DFT results

reaction [Ni(C3H4N2)(H2O)5]²⁺ ⇌ [Ni(C3H4N2)(OH)(H2O)4]⁺ + H⁺ in aqueous solution, ligand, in any protonation state: pyrazole
functional: PBE0-D3(BJ)/SMD//B3LYP-D4 with 12 explicit outer waters
remark: the same calculation in ωB97M-V/SMD missed its lab check; the method's mean absolute error on like measurements is 2.2 log units
pKa at 25 °C: 7.1

the aqueous equilibrium [CdF2(H2O)4] ⇌ [CdF2(OH)(H2O)]⁻ + 2 H2O + H⁺
functional: ωB97M-V/SMD//B3LYP-D4 with no outer waters and a literature proton hydration energy
remark: this method missed its lab check; the method's mean absolute error on like measurements is 4.1 log units
pKa at 25 °C: 9.3
standard Gibbs energy of reaction at 25 °C: 53.3 kJ/mol

H⁺ dissociation from C9H8NO⁺ (the conjugate acid of C9H7NO) in aqueous medium, ligand, in any protonation state: 8-hydroxyquinolinate
functional: ωB97M-V/SMD//B3LYP-D4 with 12 explicit outer waters plus a DLPNO-CCSD(T) correction found without them
remark: the method's mean absolute error on like measurements is 1.0 log units
pKa at 25 °C: 5.5

dissociation of [Zn(HO2)(H2O)5]⁺ into [Zn(HO2)(OH)(H2O)3], H2O and H⁺ in water, ligand, in any protonation state: peroxide
functional: r2SCAN-D4/SMD//B3LYP-D4 with no outer waters and a literature proton hydration energy
remark: the same calculation in ωB97M-V/SMD missed its lab check; the method's mean absolute error on like measurements is 4.0 log units
pKa at 25 °C: 9.0

acid dissociation [Ta(C6H4O2)(OH)3(H2O)] ⇌ [TaO(C6H4O2)(OH)2(H2O)]⁻ + H⁺ in water, ligand, in any protonation state: catecholate
functional: PBE0-D3(BJ)/SMD//B3LYP-D4 with no outer waters and a literature proton hydration energy
remark: the same calculation in ωB97M-V/SMD missed its lab check; the method's mean absolute error on like measurements is 4.1 log units
pKa at 25 °C: 6.5

the aqueous equilibrium [Ru(C3H4N2)(H2O)5]²⁺ ⇌ [Ru(C3H4N2)(OH)(H2O)4]⁺ + H⁺, ligand, in any protonation state: pyrazole
functional: PBE0-D3(BJ)/SMD//B3LYP-D4 with no outer waters and a literature proton hydration energy
remark: the same calculation in ωB97M-V/SMD missed its lab check; the method's mean absolute error on like measurements is 4.1 log units
pKa at 25 °C: 10.5

dissociation of [Ba(NH3)(H2O)8]²⁺ into [Ba(NH3)(OH)(H2O)6]⁺, H2O and H⁺ in water
functional: r2SCAN-D4/SMD//B3LYP-D4 with no outer waters and a literature proton hydration energy
remark: the same calculation in ωB97M-V/SMD missed its lab check; the method's mean absolute error on like measurements is 4.0 log units
pKa at 25 °C: 14.2

formation of neutral [PbCl(OH)(H2O)2] and H⁺ from the [PbCl(H2O)3]⁺ cation in water
functional: DLPNO-CCSD(T)/CBS//B3LYP-D4 plus ωB97M-V/SMD solvation with no outer waters and a literature proton hydration energy
remark: the same calculation in ωB97M-V/SMD missed its lab check; the method's mean absolute error on like measurements is 4.4 log units
pKa at 25 °C: 8.6

deprotonation of aqueous [In(NH3)2(H2O)4]³⁺ to give [In(NH3)2(OH)(H2O)3]²⁺ and H⁺
functional: ωB97M-V/C-PCM//B3LYP-D4 with no outer waters and a literature proton hydration energy
remark: the same calculation in ωB97M-V/SMD missed its lab check
pKa at 25 °C: -5.0

reaction [CrCl(H2O)5]²⁺ ⇌ [CrCl(OH)(H2O)4]⁺ + H⁺ in aqueous solution
functional: ωB97M-V/SMD//B3LYP-D4 with no outer waters and a literature proton hydration energy
remark: this method missed its lab check; the method's mean absolute error on like measurements is 4.1 log units
pKa at 25 °C: -3.1
standard Gibbs energy of reaction at 25 °C: -17.7 kJ/mol

the aqueous equilibrium [Co(C2H8N2)(H2O)4]²⁺ ⇌ [Co(C2H8N2)(OH)(H2O)3]⁺ + H⁺, ligand, in any protonation state: ethylenediamine
functional: PBE0-D3(BJ)/SMD//B3LYP-D4 with 12 explicit outer waters
remark: the same calculation in ωB97M-V/SMD missed its lab check; the method's mean absolute error on like measurements is 2.2 log units
pKa at 25 °C: 9.5

aqueous equilibrium [NbO(O2)2(H2O)2]⁻ ⇌ [NbO(O2)2(OH)]²⁻ + H2O + H⁺, ligand, in any protonation state: peroxide
functional: ωB97M-V/SMD//B3LYP-D4 with no outer waters and a literature proton hydration energy
remark: this method missed its lab check; the method's mean absolute error on like measurements is 4.1 log units
pKa at 25 °C: 4.1
standard Gibbs energy of reaction at 25 °C: 23.2 kJ/mol